Computed values

With r2SCAN meta-GGA, we obtain for a free-standing 1.06 nm diameter [100] nanowire of Os2Al3 [I4/mmm] (20 atoms per repeat, as Al12Os8) (remark: not checked against measurements; magnetic here, unlike the bulk, perhaps spuriously) an energy per atom relative to the bulk crystal at 0 K of 0.861 eV atom⁻¹ and a (E − E<sub>bulk</sub>)/A at 0 K (A the nominal surface area) of 2.67 J/m^2.
Calculations on a free-standing 0.63 nm diameter [001] nanowire of Pt2Si [I4/mmm] (12 atoms per repeat, as Pt8Si4) with PBEsol on rescaled r2SCAN geometries (remark: not checked against measurements) yield an energy per atom relative to the bulk crystal at 0 K of 1.251 eV atom⁻¹ and a (E − E<sub>bulk</sub>)/A at 0 K (A the nominal surface area) of 2.06 J/m^2.